Crystal & System & Method & Remark & Result \\
\hline
amorphous HfO$_2$ film surface with an areal OH density of 6.7/nm² & reaction O-H* + Hf(NMe2)4 → O-Hf(NMe2)3* + HNMe2 (Hf(NMe2)4 = tetrakis(dimethylamido)hafnium) at a full inhibitor layer of (3-aminopropyl)triethoxysilane (bound by APTES + H* → SiC7H18NO2* + C2H6O; 1.7 per nm²), less one molecule per cell,, at a gas pressure of 10 Pa, in a 1.19 nm² simulation cell & transition-state theory on rev-vdW-DF2//r2SCAN+rVV10 & not checked against measurements; one patch of a glass that a learned potential made; the reference layer relaxed to a lower form; with estimated vibrations & activation energy for reaction out of the adsorbed state from the Arrhenius equation at 250 °C 0.34 eV; common logarithm of the forward reaction rate coefficient (per second, from the adsorbed state) at 250 °C 9.8; log10 of the back-reaction rate constant in s⁻¹ at 250 °C 8.8; log10 γ (γ = reaction probability per collision) at 250 °C -1.2 \\
clean TiN(100) & reaction [C4H3S]* + Mo(CO)6 → [C4H3S]Mo(CO)5* + CO at a full inhibitor layer of thiophene (bound by thiophene → C4H3S* + ½ H2; 3.9 per nm²), at a gas pressure of 10 Pa, in a 1.78 nm² simulation cell & transition-state theory on rev-vdW-DF2//r2SCAN+rVV10 & not checked against measurements; its electronic state is in doubt; with estimated vibrations & activation energy for reaction out of the adsorbed state from the Arrhenius equation at 250 °C 1.17 eV; common logarithm of the forward reaction rate coefficient (per second, from the adsorbed state) at 250 °C -0.7 \\